Formula, Space group, System, Theory, Result
TiWP2, P-3m1, -, optB86b-vdW, average DOS within approximately ±0.2 eV of the Fermi level 0.449 states/eV per atom; Fermi-surface average of vF 3.247 10⁵ m/s
TaWMoSi6, I4mm, "(110) surface, 4.5 Å film", rev-vdW-DF2, calculated electronic band gap 0.00 eV